crystal; space group; theory; remark; result
MgAgCu; P4/nmm; PET-MAD-S 1.6 (machine-learned potential); -; "Voigt–Reuss–Hill shear modulus 29.32 GPa; isotropic Young's modulus in the Voigt–Reuss–Hill (VRH) scheme 77.59 GPa; elastic tensor component C11 94.01 GPa; elastic tensor component C12 66.20 GPa; elastic tensor component C13 66.70 GPa; elastic tensor component C33 76.82 GPa"
tetragonal YRu₂GeSi; I4mm; PET-OMat-S (machine-learned potential); -; "Voigt–Reuss–Hill shear modulus 67.39 GPa; isotropic Young's modulus in the Voigt–Reuss–Hill (VRH) scheme 174.7 GPa; elastic tensor component C11 241.1 GPa; elastic tensor component C12 97.47 GPa; elastic tensor component C13 102.0 GPa; elastic tensor component C33 203.7 GPa"
rhombohedral U₂SO₃Cl₄; R3m; MACE-MPA-0+D3(BJ) (machine-learned potential); -; "Voigt–Reuss–Hill shear modulus 12.53 GPa; isotropic Young's modulus in the Voigt–Reuss–Hill (VRH) scheme 32.80 GPa; maximum zone-centre phonon frequency ω_max of the modelled cell 1035 cm^-1; isotropic Poisson ratio (VRH) 0.308"
monoclinic Bi₅SbS₉; Cm; MACE-MPA-0+D3(BJ) (machine-learned potential); -; "Voigt–Reuss–Hill shear modulus 16.83 GPa; isotropic Young's modulus in the Voigt–Reuss–Hill (VRH) scheme 42.52 GPa; maximum zone-centre phonon frequency ω_max of the modelled cell 275.3 cm^-1; isotropic Poisson ratio (VRH) 0.263"
hexagonal Hf₄CrN₃; P6₃/mmc; MACE-MPA-0 (machine-learned potential); -; "Voigt–Reuss–Hill shear modulus 101.6 GPa; isotropic Young's modulus in the Voigt–Reuss–Hill (VRH) scheme 260.0 GPa; elastic tensor component C11 372.2 GPa; elastic tensor component C12 156.6 GPa; elastic tensor component C13 118.8 GPa; elastic tensor component C33 266.4 GPa"
monoclinic Hf₂PtSe₄Te₂; Cm; PET-OMat-S+D3(BJ) (machine-learned potential); doubtful: the cell is unstable against strain in DFT; "Voigt–Reuss–Hill shear modulus 20.98 GPa; isotropic Young's modulus in the Voigt–Reuss–Hill (VRH) scheme 52.28 GPa; isotropic Poisson ratio (VRH) 0.246"
V6Mo5In; Immm; SevenNet-l3i5 (machine-learned potential); -; "Voigt–Reuss–Hill shear modulus 42.49 GPa; isotropic Young's modulus in the Voigt–Reuss–Hill (VRH) scheme 120.4 GPa; maximum zone-centre phonon frequency ω_max of the modelled cell 266.7 cm^-1; isotropic Poisson ratio (VRH) 0.417; isotropic aggregate VP 5.995 km s⁻¹; isotropic aggregate VS 2.260 km s⁻¹"
monoclinic AgAsO₂; C2; r²SCAN; -; "Voigt–Reuss–Hill shear modulus 17.00 GPa; isotropic Young's modulus in the Voigt–Reuss–Hill (VRH) scheme 45.75 GPa; isotropic Poisson ratio (VRH) 0.346; isotropic aggregate VS 1.781 km s⁻¹; Debye temperature from elastic constants 233.4 K"
YScAlN3; Cm; MACE-MPA-0 (machine-learned potential); -; "Voigt–Reuss–Hill shear modulus 92.86 GPa; isotropic Young's modulus in the Voigt–Reuss–Hill (VRH) scheme 228.1 GPa; maximum zone-centre phonon frequency ω_max of the modelled cell 645.5 cm^-1; mixing energy relative to Sc₂AlN₃ and Y₂AlN₃ in the C2/m structure 42.22 meV/atom; isotropic Poisson ratio (VRH) 0.228; isotropic aggregate VP 7.519 km s⁻¹"
rhombohedral Hf₃S₅Te; R3; PET-OMat-S+D3(BJ) (machine-learned potential); -; "Voigt–Reuss–Hill shear modulus 25.55 GPa; isotropic Young's modulus in the Voigt–Reuss–Hill (VRH) scheme 61.27 GPa; elastic tensor component C11 120.5 GPa; elastic tensor component C12 20.06 GPa; elastic tensor component C13 8.24 GPa; elastic tensor component C33 38.72 GPa"
monoclinic CaAgO₂; C2/m; PBEsol; -; "Voigt–Reuss–Hill shear modulus 46.11 GPa; isotropic Young's modulus in the Voigt–Reuss–Hill (VRH) scheme 120.6 GPa; maximum zone-centre phonon frequency ω_max of the modelled cell 476.6 cm^-1; isotropic Poisson ratio (VRH) 0.308; isotropic aggregate VP 5.411 km s⁻¹; isotropic aggregate VS 2.850 km s⁻¹"
monoclinic MgSn₃O₄; C2/m; MACE-MPA-0+D3(BJ) (machine-learned potential); -; "Voigt–Reuss–Hill shear modulus 14.78 GPa; isotropic Young's modulus in the Voigt–Reuss–Hill (VRH) scheme 39.52 GPa; isotropic Poisson ratio (VRH) 0.337"
orthorhombic Ta₃V₂Mo₃; Immm; SevenNet-0 (machine-learned potential); -; "Voigt–Reuss–Hill shear modulus 43.05 GPa; isotropic Young's modulus in the Voigt–Reuss–Hill (VRH) scheme 121.0 GPa; isotropic Poisson ratio (VRH) 0.406; isotropic aggregate VP 4.770 km s⁻¹; isotropic aggregate VS 1.900 km s⁻¹; Debye temperature from elastic constants 253.1 K"
orthorhombic ordered Cd₀.₇₅Zn₀.₂₅Te; Pmc2₁; PET-OMAD-S (machine-learned potential); -; "Voigt–Reuss–Hill shear modulus 15.14 GPa; isotropic Young's modulus in the Voigt–Reuss–Hill (VRH) scheme 40.54 GPa; isotropic Poisson ratio (VRH) 0.339; isotropic aggregate VP 3.268 km s⁻¹; isotropic aggregate VS 1.613 km s⁻¹; Debye temperature from elastic constants 168.8 K"
monoclinic Mn₂FeCo₅Ni₁₂; Pm; PET-OMat-S (machine-learned potential); -; "Voigt–Reuss–Hill shear modulus 86.06 GPa; isotropic Young's modulus in the Voigt–Reuss–Hill (VRH) scheme 222.9 GPa; maximum zone-centre phonon frequency ω_max of the modelled cell 292.1 cm^-1; mixing energy relative to MnFe₃Ni₆ and MnCo₃Ni₆ in the P21/m structure -3.793 meV/atom; isotropic Poisson ratio (VRH) 0.295; isotropic aggregate VP 5.826 km s⁻¹"
Sc5Ir4In; P4/mmm; PBEsol; -; "Voigt–Reuss–Hill shear modulus 70.73 GPa; isotropic Young's modulus in the Voigt–Reuss–Hill (VRH) scheme 179.1 GPa; elastic tensor component C11 249.7 GPa; elastic tensor component C12 62.22 GPa; elastic tensor component C13 83.59 GPa; elastic tensor component C33 194.6 GPa"
triclinic Pb₂Sn₄Zn₂SeS₇; P1; PET-OMat-S (machine-learned potential); -; "Voigt–Reuss–Hill shear modulus 13.78 GPa; isotropic Young's modulus in the Voigt–Reuss–Hill (VRH) scheme 34.29 GPa; maximum zone-centre phonon frequency ω_max of the modelled cell 296.7 cm^-1; mixing energy relative to PbSn₂ZnS₄ and PbSn₂ZnSe₄ in the Cm structure -0.554 meV/atom; isotropic Poisson ratio (VRH) 0.244; isotropic aggregate VP 2.807 km s⁻¹"
trigonal RhCo₃Ni₂; P3m1; SevenNet-l3i5 (machine-learned potential); -; "Voigt–Reuss–Hill shear modulus 75.02 GPa; isotropic Young's modulus in the Voigt–Reuss–Hill (VRH) scheme 201.8 GPa; elastic tensor component C11 350.2 GPa; elastic tensor component C12 205.7 GPa; elastic tensor component C13 125.8 GPa; elastic tensor component C33 345.2 GPa"
monoclinic Sr₃Ca₃HfO₈; C2/m; r²SCAN; -; "Voigt–Reuss–Hill shear modulus 64.71 GPa; isotropic Young's modulus in the Voigt–Reuss–Hill (VRH) scheme 160.0 GPa; mixing energy relative to Sr₆HfO₈ and Ca₆HfO₈ in the Fm-3m structure 30.29 meV/atom; isotropic Poisson ratio (VRH) 0.236; isotropic aggregate VP 6.268 km s⁻¹; isotropic aggregate VS 3.683 km s⁻¹"
triclinic Rb₂TeSeS₄; P1; HSE06; -; "Voigt–Reuss–Hill shear modulus 5.53 GPa; isotropic Young's modulus in the Voigt–Reuss–Hill (VRH) scheme 14.76 GPa; maximum zone-centre phonon frequency ω_max of the modelled cell 497.1 cm^-1; isotropic Poisson ratio (VRH) 0.334; isotropic aggregate VP 2.624 km s⁻¹; isotropic aggregate VS 1.311 km s⁻¹"
tetragonal Pt₈Al; I4/mmm; MEAM (force field); -; "Voigt–Reuss–Hill shear modulus 70.02 GPa; isotropic Young's modulus in the Voigt–Reuss–Hill (VRH) scheme 194.1 GPa; elastic tensor component C11 384.2 GPa; elastic tensor component C12 218.4 GPa; elastic tensor component C13 247.2 GPa; elastic tensor component C33 354.1 GPa"
WIrO4; Cmmm; PET-OMat-S (machine-learned potential); doubtful: it relaxed to a cell whose proportions differ from the given one's by over 8%; "Voigt–Reuss–Hill shear modulus 89.53 GPa; isotropic Young's modulus in the Voigt–Reuss–Hill (VRH) scheme 239.3 GPa; isotropic Poisson ratio (VRH) 0.337; isotropic aggregate VP 5.865 km s⁻¹; isotropic aggregate VS 2.912 km s⁻¹; Debye temperature from elastic constants 430.6 K"
HfV2MoO6; R3; SevenNet-0 (machine-learned potential); doubtful: it relaxed to a cell whose proportions differ from the given one's by over 8%; "Voigt–Reuss–Hill shear modulus 36.51 GPa; isotropic Young's modulus in the Voigt–Reuss–Hill (VRH) scheme 100.4 GPa; elastic tensor component C11 180.6 GPa; elastic tensor component C12 113.9 GPa; elastic tensor component C13 110.4 GPa; elastic tensor component C33 169.8 GPa"
monoclinic LaBiO₃; P2₁/c; r²SCAN; -; "Voigt–Reuss–Hill shear modulus 17.32 GPa; isotropic Young's modulus in the Voigt–Reuss–Hill (VRH) scheme 46.92 GPa; isotropic Poisson ratio (VRH) 0.354; isotropic aggregate VP 3.161 km s⁻¹; isotropic aggregate VS 1.501 km s⁻¹"